Simulation summary

At the HISS level, a Si₂Ge≡Si• centre near the interface of SiO2 on Si0.75Ge0.25(110) pseudomorphically strained to Si (0.8 Å into the Si0.75Ge0.25 from interface 2, total charge +1, reaction: Si-H → bare Si + H in a nearby bond) (remark: one path at one site in one model; an end point may not be fully relaxed; the products have a lower arrangement; the same calculation in HSE06 missed its lab check) shows an energy of the final state relative to the neutral passivated site alone and a hole at the valence edge of Si0.75Ge0.25 of 1.77 eV.

According to HSE, a Si dangling bond (back-bonded to two Ge and one O) near the HfO2/SiO2/Si0.75Ge0.25(001) interface with Si0.75Ge0.25 strained to Si (0.4 Å into the Si0.75Ge0.25 from interface 4, the lower (001) face of Si0.75Ge0.25 against SiO2, total charge +1, reaction: Si-H → bare Si + H on a nearby anion) (remark: one path at one site in one model; the products have a lower arrangement; this method missed its lab check) has an energy of the final state relative to the neutral passivated site alone and a hole at the valence edge of Si0.75Ge0.25 of 2.38 eV.